Calculated properties

## Pb3CGe2 (space group P3m1, no. 156)
DFT-PBEsol results
lowest Γ-point phonon frequency excluding acoustic modes (imaginary reported as negative): 26.45 cm-1

## P2TeSe (space group R-3m, no. 166)
SevenNet-0 (machine-learned potential) results
lowest Γ-point phonon frequency excluding acoustic modes (imaginary reported as negative): -194.8 cm-1

## Ni3CuAl2 (space group P-6m2, no. 187)
MACE-MPA-0 (machine-learned potential) results
lowest Γ-point phonon frequency excluding acoustic modes (imaginary reported as negative): -74.87 cm-1

## Cu2InAlS4 (space group P-3m1, no. 164)
MACE-MPA-0 (machine-learned potential) results
lowest Γ-point phonon frequency excluding acoustic modes (imaginary reported as negative): 15.74 cm-1

## rock salt rubidium fluoride (space group Fm-3m, no. 225), (110) biaxial strain, ε = -2%
RPBE+D3 results
lowest Γ-point phonon frequency excluding acoustic modes (imaginary reported as negative): 135.2 cm-1

## tetragonal lead(II) titanate, (001) biaxial strain, ε = +1.6%
PET-MAD-S 1.6 (machine-learned potential) results
lowest Γ-point phonon frequency excluding acoustic modes (imaginary reported as negative): 80.20 cm-1

## HfCrFe2 (space group P4/mmm, no. 123), uniaxial strain ∥ [001]: -3.6%
DFT-PBEsol results
lowest Γ-point phonon frequency excluding acoustic modes (imaginary reported as negative): 110.2 cm-1

## InAlN2 (space group Pmn21, no. 31), at 1.5 gigapascals
DFT-PBE results
lowest Γ-point phonon frequency excluding acoustic modes (imaginary reported as negative): 99.63 cm-1

## Pb2STe (space group P3m1, no. 156)
DFT-PBE results
lowest Γ-point phonon frequency excluding acoustic modes (imaginary reported as negative): 32.26 cm-1

## ZrTaSi2 (space group P4/mmm, no. 123)
PET-OMat-S (machine-learned potential) results
lowest Γ-point phonon frequency excluding acoustic modes (imaginary reported as negative): 48.06 cm-1

## Ti4S5Se3 (space group P3m1, no. 156)
GFN1-xTB (tight binding) results
remark: doubtful: it relaxed to a cell whose proportions differ from the given one's by over 8%
lowest Γ-point phonon frequency excluding acoustic modes (imaginary reported as negative): -38.76 cm-1

## C15 MgZn2 (space group Fd-3m)
rVV10 results
lowest Γ-point phonon frequency excluding acoustic modes (imaginary reported as negative): 58.08 cm-1